Calculated properties

With r2SCAN, we obtain for Co3Rh2Pd4 [I4/mmm] a volume per atom of 13.6 Å³ per atom.
Calculations on Nb2CeC3 [C2/m, monoclinic] with r2SCAN yield a volume per atom of 13.0 Å³ per atom.